compound  case  theory  B 2p character of the vertically ionized orbital [%]  B 2s character of the vertically ionized orbital [%]  O 2p character of the vertically ionized orbital [%]  H 1s character of the vertically ionized orbital [%]  contribution from outside the free atoms' occupied shells to the orbital emptied by vertical ionisation [%]  r_rms (ionized orbital, vertical ionization) [Å]
gaseous BH(OiPr)  name: hydrido(isopropoxo)boron  ωB97M-V//ωB97X-D3(BJ)  52  22  10  6  9  1.4